First-principles data

* Ce1 Eu3 O6 [R-3]: r2SCAN maximum ρλ over the transport axes 142 ×10⁻¹⁶ Ω m², degree of transport spin polarisation 100 %